The band of the O-O stretch of OH bonded to Hf and O (one mode per cell) at the reacting site after the step O-HfCl3* + H2O2 → O-HfCl2(OOH)* + HCl (earlier: HfCl4 binds at O-H and loses Cl as HCl) on OH-terminated α-cristobalite SiO2(101) with 4.9 single Si-OH groups per nm² (cell area 1.6 nm²) was studied in PBEsol (remark: not checked against measurements; the product may have lower forms; rough, from few k-points), where its infrared intensity (per cell, summed over both in-plane directions) equals 180 km/mol.